Simulation summary

According to r²SCAN+D4, a (010)-oriented MoS4Ta surface [Pm, monoclinic] has a surface formation energy of 1.27 J/m2.
According to r2SCAN, a (11-23)-oriented Cu3IrMg2 surface [R-3m, rhombohedral] has a surface formation energy of 1.57 J/m2.
At the r2SCAN level, a (110)-oriented B2IrNb2 surface [Pnnm, orthorhombic] shows a surface formation energy of 3.03 J/m2.
At the r2SCAN level, a (01-11)-oriented Ba24O36RuZr5 surface [P-3, trigonal] shows a surface formation energy of 0.82 J/m2.
At the r²SCAN+rVV10 level, a (11-20)-oriented Ba4IrO6 surface [R-3c, rhombohedral] shows a surface formation energy of 0.87 J/m2.
At the r2SCAN level, a (11-20)-oriented Sb3Te6Y surface [R3m, rhombohedral] shows a surface formation energy of 0.45 J/m2.
At the r2SCAN level, the (100) surface of Tb16ZnP15 [Im-3m] shows a surface formation energy of 0.83 J/m2.
According to r²SCAN+rVV10, a (10-2)-oriented AsSb3Te6 surface [P2_1/m, monoclinic] has a surface formation energy of 0.18 J/m2.